| Crystal | System | Theory | Remark | Segregation energy from a substitutional site in bulk Au (negative if bound) [eV] |
|---|---|---|---|---|
| Al at the Σ11 (113)[1-10] symmetric tilt grain boundary of fcc Au | solute swapped for an Au atom 2.5 Å from the plane of the boundary, one per 0.71 nm² of boundary area | r2SCAN | this method missed its lab check | -0.03 |